compound, case, method, result
gaseous Se(NHMe)2, name: bis(methylamido)selenium, ωB97X-D3(BJ), Se–N distance (center to ligand) 1.826 Å; bond angle ∠(N–Se–N) 106 deg
gaseous Se(NMe2)2, name: bis(dimethylamido)selenium, ωB97X-D3(BJ), Se–N distance (center to ligand) 1.820 Å; bond angle ∠(N–Se–N) 108 deg
gaseous Se(NH2)(OiPr)⁻, "doublet, anion of: amido(isopropoxo)selenium", ωB97X-D3(BJ), interatomic distance d(Se-N) 1.963 Å; interatomic distance d(Se-O) 2.138 Å; θ_N-Se-O 154 deg